Simulation summary

[r2SCAN] AgHg2BS4 (space group Pmn2_1, #31): √⟨u²⟩ per Cartesian component for Ag at 298 K = 0.184 Å, √⟨u²⟩ per Cartesian component for Hg at 298 K = 0.174 Å, √⟨u²⟩ per Cartesian component for B at 298 K = 0.099 Å, √⟨u²⟩ per Cartesian component for S at 298 K = 0.119 Å
[r²SCAN+rVV10] KAuZrSe3 (space group P21/m): principal component of the electric field gradient at the gold site = -6.98 ×10²¹ V/m², Au-site field-gradient asymmetry parameter = 0.45
[r²SCAN shifted to the HSE06 gap] Li2SrHgF8 (space group P-1, #2): optical absorption edge at 10 μm⁻¹ (direct transitions only) = 1.95 eV, direct optical absorption coefficient α at λ = 589 nm = 27 per μm
[r2SCAN] Cu4AuZn4 (space group I4/mmm): principal component of the electric field gradient at the gold site = -3.28 ×10²¹ V/m², Au-site field-gradient asymmetry parameter = 0.00
[r²SCAN shifted to the HSE06 gap+SOC] CsAt2F (space group P4/mmm, #123): direct optical absorption coefficient α at λ = 589 nm = 4.0 per μm
[r2SCAN] CeAuN (space group P4/nmm, #129): principal component of the electric field gradient at the gold site = 13.2 ×10²¹ V/m², Au-site field-gradient asymmetry parameter = 0.00, unsigned quadrupole coupling constant (QCC) of Au = 174 MHz, maximum gold nuclear quadrupole resonance (NQR) frequency = 87.2 MHz
[r²SCAN+SOC] GdOF (space group R-3m): magnetocrystalline anisotropy constant = -1.71 MJ/m³, magnetic anisotropy energy (MAE) = -0.44 meV per magnetic atom
[r2SCAN] KAuH (space group C2/m, #12): principal component of the electric field gradient at the gold site = -90.7 ×10²¹ V/m², Au-site field-gradient asymmetry parameter = 0.04